crystal, space group, method, result
InMg2Y, P4/mmm, DFT (r2SCAN), NN Mg–Mg separation 3.19 Å; first-neighbor distance r(Y–In) 3.19 Å
Mn2La2O3Se2, I4/mmm, DFT (r2SCAN), "dE_g/dP -48.7 meV/GPa; calculated band gap volume deformation potential 3.76 eV; calculated direct band gap deformation potential ∂E_g,dir/∂ln V 2.90 eV; volume dependence of the magnetic moment, ∂ln m/∂ln V 0.15; B 77.2 GPa"
V3GaZn2O8, R-3, r2SCAN+U shifted to the HSE06 gap, static index of refraction (electronic only) 2.08; optical permittivity ε_opt 4.31; n at 589 nm 2.16; long-wavelength birefringence 0.097; optical birefringence at 589 nm 0.164; Abbe number (ν_d) 12
ScNa2Rb3F9, P-3m1, DFT (r2SCAN), first-neighbor distance r(Sc–F) 2.01 Å; first-neighbor distance r(Na–F) 2.21 Å; first-neighbor distance r(Rb–F) 3.01 Å
InCu4Y, F-43m, DFT (r2SCAN), rigidity modulus 57.3 GPa; Young's modulus of elasticity 148 GPa; Poisson ratio 0.29; crystallographic density D_x 8.22 g/cm3; B 116 GPa; universal anisotropic index 0.15
PaCs2OBr5, I4mm, r2SCAN+rVV10, energy offset between the first and second valence bands 0.00 eV
FrCu2F6, I41/amd, DFT (r2SCAN), Cu 3d PDOS at E_F (states/eV/Cu atom) 0.32; F 2p PDOS at E_F (states/eV/F atom) 0.052
Pt5Rh2Fe, Fmmm, DFT (r2SCAN), magnetic moment on the iron atom 3.50 Bohr magnetons; magnetic moment on the rhodium atom 0.97 Bohr magnetons
RuCoMn6, Cmmm, DFT (r2SCAN), density of electronic states at ε_F 0.35 per eV per atom
AmNa3I6, C2, r2SCAN+rVV10, E_f -1.4 eV/atom
CdCuNaF6, P-31c, DFT (r2SCAN), hole effective mass in the ab plane 20 m_0; hole effective mass along [001] 38 m_0
Sn2Ti3Mn3Li4O16, Cm, r2SCAN+U, volume per atom 11 Å^3/atom
GaPd2La5, I4/mcm, DFT (r2SCAN), calculated electronic band gap 0.0 eV
AlGaAuTi, Pmmm, DFT (r2SCAN), magnitude of C_Q(Ga) 32.6 MHz; highest-frequency Ga NQR line 16.6 MHz; electric field gradient V_zz at Al 2.20 ×10²¹ V/m²; electric field gradient asymmetry η at the aluminum nucleus 0.35; magnitude of C_Q(Al) 7.80 MHz; highest-frequency Al NQR line 2.29 MHz
CaTeSe2, P4/mmm, r2SCAN+rVV10, σ_abs/V for a small spherical nanoparticle in water at λ = 400–700 nm 76 μm²/μm³; σ_abs/V for a small spherical nanoparticle in water at λ = 700–1350 nm 0.61 μm²/μm³
ordered BaMg0.5Zn0.5, P4/mmm, DFT (r2SCAN), "color coordinate L* 82; colour parameter a* -10; CIELAB b* (+ yellow, − blue) 5; C* value in CIELAB color space 11"
Co3Si, Pnma, DFT (r2SCAN), Co 3d PDOS at E_F (states/eV/Co atom) 0.71; Si 3p PDOS at E_F (states/eV/Si atom) 0.085
Ta2FeRh, P4/mmm, r2SCAN + spin-orbit coupling, MAE/V 3.82 MJ/m³; magnetic anisotropy energy (MAE) 1.4 meV per magnetic atom
Nb2Ti3Ge4, Pnma, DFT (r2SCAN), first-neighbor distance r(Ti–Ge) 2.50 Å; NN Ge–Ge separation 2.52 Å; first-neighbor distance r(Nb–Ge) 2.72 Å
Bi2SnLa6Te3, C2/m, r2SCAN+rVV10, first-neighbor distance r(La–Sn) 3.20 Å; first-neighbor distance r(La–Bi) 3.26 Å; first-neighbor distance r(La–Te) 3.28 Å
IrNbZr2, P4/mmm, DFT (r2SCAN), number of electrons in occupied 4d states per Zr atom 3.0; DOS-weighted average of E − E_F over occupied Zr 4d states -2.03 eV; number of electrons in occupied 4d states per Nb atom 4.4; DOS-weighted average of E − E_F over occupied Nb 4d states -1.38 eV; number of electrons in occupied 5d states per Ir atom 7.9; DOS-weighted average of E − E_F over occupied Ir 5d states -3.07 eV
Ti4RhIr, P4/mmm, DFT (r2SCAN), real part of the dielectric function at 633 nm 7.8; ε″(633 nm) 34
ZnB12H12, P-1, hybrid DFT (HSE06), calculated minimum vertical gap between the valence and conduction bands 5.67 eV; calculated band gap in the presence of spin-orbit coupling 5.64 eV
Cu2Pt3O8, C2/m, r2SCAN+U, volume per atom 11 Å^3/atom